Computed values

Calculations on zinc-blende boron phosphide (F-43m) (+2.25% biaxial strain in the (001) plane, other dimensions held) with DFT-PBE yield an avg. NN distance r_NN of 1.999 angstrom, a shortest B nearest-neighbour distance of 1.999 angstrom and a longest B–neighbour distance in the first coordination sphere of 1.999 angstrom.
Calculations on Mg2CdO3 (C2/m) (+1.5% biaxial strain in the (100) plane, other dimensions held) with DFT-PBEsol yield an avg. NN distance r_NN of 2.140 angstrom, a shortest Cd nearest-neighbour distance of 2.271 angstrom and a longest Cd–neighbour distance in the first coordination sphere of 2.364 angstrom.
Calculations on Y3InN4 (Pm-3m) (on the lattice of Sc3InN4) with DFT (LDA) yield an avg. NN distance r_NN of 2.243 angstrom and an average of the 6 shortest interatomic distances from the Y site of 2.243 angstrom.
With DFT-PBEsol, we obtain for MoCr3O8 (P2/m) (-2.4% uniaxial strain along [001], other dimensions held) an avg. NN distance r_NN of 1.874 angstrom, a shortest Mo nearest-neighbour distance of 1.888 angstrom and a longest Mo–neighbour distance in the first coordination sphere of 1.990 angstrom.
Calculations on Mn2FePd9 (P4/mmm) (on the lattice of Mn2FeNi9) with DFT-PBE yield an avg. NN distance r_NN of 2.512 angstrom and an average of the 12 shortest interatomic distances from the Pd site of 2.518 angstrom.
With PBE+D3(BJ), we obtain for ordered W0.25Mo0.75S2 (P-6m2) (+1.5% uniaxial strain along [11-20], other dimensions held) an avg. NN distance r_NN of 2.400 angstrom, a shortest Mo nearest-neighbour distance of 2.398 angstrom and a longest Mo–neighbour distance in the first coordination sphere of 2.408 angstrom.
With DFT-PBE, we obtain for cadmium sulphide (P6_3mc) (+1% biaxial strain in the (10-10) plane, other dimensions held) an avg. NN distance r_NN of 2.583 angstrom, a shortest Cd nearest-neighbour distance of 2.582 angstrom and a longest Cd–neighbour distance in the first coordination sphere of 2.590 angstrom.
Calculations on SrGaAl2Si (P-3m1) (+2% uniaxial strain along [1-100], other dimensions held) with DFT-r2SCAN yield an avg. NN distance r_NN of 2.700 angstrom, a shortest Al nearest-neighbour distance of 2.562 angstrom and a longest Al–neighbour distance in the first coordination sphere of 2.982 angstrom.
Calculations on MnFe2Pd3 (P4/mmm) (+3% shear strain between [001] and [100]) with DFT-PBE yield an avg. NN distance r_NN of 2.662 angstrom, a shortest Mn nearest-neighbour distance of 2.693 angstrom and a longest Mn–neighbour distance in the first coordination sphere of 2.775 angstrom.
Calculations on TaWMo2C4 (P-6m2) (+3% uniaxial strain along [1-100], other dimensions held) with DFT-PBEsol yield an avg. NN distance r_NN of 2.108 angstrom, a shortest Mo nearest-neighbour distance of 2.106 angstrom and a longest Mo–neighbour distance in the first coordination sphere of 2.166 angstrom.
Calculations on ordered AgGa0.5Al0.5O2 (C2/m) (on the lattice of Na2GaAlO4) with DFT-PBEsol yield an avg. NN distance r_NN of 2.035 angstrom and an average of the 6 shortest interatomic distances from the Ag site of 2.410 angstrom.
With DFT-PBEsol, we obtain for vacancy-ordered double perovskite cesium tellurium chloride (+2% biaxial strain in the (001) plane, other dimensions held) an avg. NN distance r_NN of 2.808 angstrom, a shortest Cl nearest-neighbour distance of 2.544 angstrom and a longest Cl–neighbour distance in the first coordination sphere of 2.549 angstrom.
Calculations on zinc-blende aluminum arsenide (+1.6% biaxial strain in the (110) plane, other dimensions held) with DFT-r2SCAN yield an avg. NN distance r_NN of 2.478 angstrom, a shortest Al nearest-neighbour distance of 2.478 angstrom and a longest Al–neighbour distance in the first coordination sphere of 2.491 angstrom.
With DFT-r2SCAN, we obtain for Ag5AuSn2 (Pmm2) (on the lattice of Ag5CuSn2) an avg. NN distance r_NN of 2.896 angstrom and an average of the 12 shortest interatomic distances from the Au site of 2.951 angstrom.
With DFT-PBE, we obtain for trigonal K1.5Na0.5CrO4 (-3% uniaxial strain along [0001], other dimensions held) an avg. NN distance r_NN of 1.922 angstrom, a shortest Na nearest-neighbour distance of 2.376 angstrom and a longest Na–neighbour distance in the first coordination sphere of 2.376 angstrom.
With DFT-PBEsol, we obtain for ordered CsSn0.5Ge0.5Br3 (P4/mmm) (+0.75% shear strain between [100] and [001]) an avg. NN distance r_NN of 3.013 angstrom, a shortest Sn nearest-neighbour distance of 2.819 angstrom and a longest Sn–neighbour distance in the first coordination sphere of 2.898 angstrom.
With DFT-PBE, we obtain for ordered Mg0.75Zn0.25O (Pmmm) (+3.38% shear strain between [001] and [100]) an avg. NN distance r_NN of 2.096 angstrom, a shortest Zn nearest-neighbour distance of 2.117 angstrom and a longest Zn–neighbour distance in the first coordination sphere of 2.216 angstrom.
Calculations on BTO (Pm-3m) (on the lattice of SrTiO3) with DFT-PBE yield an avg. NN distance r_NN of 2.132 angstrom and an average of the 12 shortest interatomic distances from the Ba site of 2.785 angstrom.
Calculations on ordered Ta0.5Nb0.5C (Pmm2) (on the lattice of TaNbN2) with DFT-PBE yield an avg. NN distance r_NN of 2.234 angstrom and an average of the 6 shortest interatomic distances from the C site of 2.237 angstrom.
With DFT-PBEsol, we obtain for a free-standing 2D crystal of germanium monoxide an avg. NN distance r_NN of 2.070 angstrom, a thickness t measured between outermost atomic centres of 2.100 angstrom, a lattice parameter along the a axis of 3.567 angstrom and an average of the 4 shortest interatomic distances from the Ge site of 2.070 angstrom.
With DFT-PBE, we obtain for a sheet of MoTe2 an avg. NN distance r_NN of 2.730 angstrom, a thickness t measured between outermost atomic centres of 3.612 angstrom, a lattice parameter along the a axis of 3.545 angstrom and an average of the 3 shortest interatomic distances from the Te site of 2.730 angstrom.
Calculations on In2Ga2AlAs5 (R3m) (+3.6% shear strain between [11-20] and [1-100]) with DFT-PBEsol yield an avg. NN distance r_NN of 2.481 angstrom, a shortest Al nearest-neighbour distance of 2.445 angstrom and a longest Al–neighbour distance in the first coordination sphere of 2.516 angstrom.
With DFT-PBEsol, we obtain for Mn2IrCoGe2 (P-6m2) (+2% biaxial strain in the (0001) plane, other dimensions held) an avg. NN distance r_NN of 2.466 angstrom, a shortest Mn nearest-neighbour distance of 2.511 angstrom and a longest Mn–neighbour distance in the first coordination sphere of 2.781 angstrom.
Calculations on ordered PbZr0.5Ti0.5O3 (P4/mmm) (on the lattice of Ba2ZrTiO6) with DFT-PBE yield an avg. NN distance r_NN of 2.189 angstrom and an average of the 12 shortest interatomic distances from the Pb site of 2.929 angstrom.
With DFT-PBEsol, we obtain for In2NP (P-4m2) (on the lattice of In2NAs) an avg. NN distance r_NN of 2.337 angstrom and an average of the 4 shortest interatomic distances from the P site of 2.531 angstrom.
Calculations on a sheet of ZrSnTe4 with DFT-PBEsol yield an avg. NN distance r_NN of 2.893 angstrom, a thickness t measured between outermost atomic centres of 3.570 angstrom, a lattice parameter along the a axis of 3.911 angstrom, a b-axis length of 7.141 angstrom and an average of the 3 shortest interatomic distances from the Te site of 2.923 angstrom.
With DFT-PBEsol, we obtain for Ga4SnSiO10 (Amm2) (on the lattice of Al4SnSiO10) an avg. NN distance r_NN of 1.824 angstrom and an average distance from the Ga site to the atoms in its nearest-neighbour shell of 1.917 angstrom.
With DFT-r2SCAN, we obtain for STO (P6_3/mmc) (+2% uniaxial strain along [1-100], other dimensions held) an avg. NN distance r_NN of 2.091 angstrom, a shortest Sr nearest-neighbour distance of 2.655 angstrom and a longest Sr–neighbour distance in the first coordination sphere of 2.906 angstrom.
With DFT-PBEsol, we obtain for ordered Sc0.75Al0.25N (Cm) (on the lattice of Ga3AlN4) an avg. NN distance r_NN of 1.897 angstrom and an average of the 4 shortest interatomic distances from the Sc site of 1.988 angstrom.
With DFT-PBEsol, we obtain for InGa2P2Sb (Imm2) (on the lattice of InGa2As2Sb) an avg. NN distance r_NN of 2.498 angstrom and an average of the 4 shortest interatomic distances from the P site of 2.503 angstrom.
Calculations on L12 NbRh3 (on the lattice of HfRh3) with DFT-PBEsol yield an avg. NN distance r_NN of 2.750 angstrom and an average of the 12 shortest interatomic distances from the Nb site of 2.750 angstrom.
Calculations on Ti2Mo2CN3 (Imm2) (+2.25% shear strain between [001] and [100]) with DFT-PBEsol yield an avg. NN distance r_NN of 2.119 angstrom, a shortest N nearest-neighbour distance of 2.106 angstrom and a longest N–neighbour distance in the first coordination sphere of 2.196 angstrom.